formula & space group & method & mean imaginary part of the interband dielectric function from 800 to 2500 nm \\
\hline
Ga$_{5}$Ba$_{2}$Ge$_{3}$ & Ibam, no. 72 & DFT (r2SCAN) & 29 \\